Computed values

Task: estimate the DFT (r2SCAN) result for C1 Sc5 in #166 (remark: metallic, and in good metals electrons carry most of the heat).
Answer: bulk modulus divided by modulus of rigidity 1.80, longitudinal sound velocity 6.24 km s⁻¹, shear-wave speed c$_s$ 3.52 km s⁻¹, mean sound velocity v$_m$ 3.92 km s⁻¹, Debye temperature 418 K and lower limit of lattice thermal conductivity 0.95 W/mK